We ran r²SCAN on Cs5SiBiAs2 (P21/m, monoclinic) and found that its formation energy is -0.54 eV per atom. When Cs3KSi4As4Te4 (P-43m) is calculated with r²SCAN, the formation energy is -0.51 eV per atom.